crystal; space group; method; remark; formation energy [eV/atom]; measured
K5Li3O4; P-43m, no. 215; HSE06; -; -0.97; -
SrZrSe3; Pnma; HSE06; -; -1.81; -
SrRuPF; P4/nmm; rev-vdW-DF2; doubtful: it includes the strain energy of another functional's geometry; -2.11; -
TiNiAl2; P3m1, no. 156; BEEF-vdW; doubtful: it includes the strain energy of another functional's geometry; -0.21; -
Ta2NbP3; R32, no. 155; r2SCAN+SOC; doubtful: it includes the strain energy of another functional's geometry; -1.05; -
Y3Pt2PdIn2Sn; Amm2, no. 38; optB88-vdW; doubtful: it includes the strain energy of another functional's geometry; -1.02; -
CoGa2; Fddd, no. 70; AM05; doubtful: it includes the strain energy of another functional's geometry; -0.28; -
WAs; I4_1md, no. 109; LDA; doubtful: it includes the strain energy of another functional's geometry; 0.11; -
NbO2I; Pnma, no. 62; r2SCAN+D3(BJ); -; -2.34; -
MgS (magnesium sulfide); P4_2/mnm, no. 136; LDA; -; -1.52; MgS (Fm-3m): formation enthalpy = -346 kJ/mol (298.15 K)
PdCd3; P63/mmc; PBEsol; -; -0.23; -
Rb2NaRuF6; Fm-3m, no. 225; PBEsol; -; -2.37; -
TiIrCoGe; I-4m2, no. 119; HSE06; doubtful: it includes the strain energy of another functional's geometry; -0.61; -
UBN; Cmcm, no. 63; PET-MAD-S 1.6 (machine-learned potential); -; -1.20; -
Ga5NPAs3; Imm2; optPBE-vdW; doubtful: it includes the strain energy of another functional's geometry; -0.23; -
Na2OsRuF12; C2, no. 5; optPBE-vdW; doubtful: it includes the strain energy of another functional's geometry; -2.21; -